crystal; space group; system; theory; calculated band gap in LDA [eV]; experiment
tetragonal YC2; I4/mmm; compare: mixture; DFT-LDA; 0.00; band gap = 0 eV (CaC2 type (C11a), body-centred tetragonal, a metal, no gap)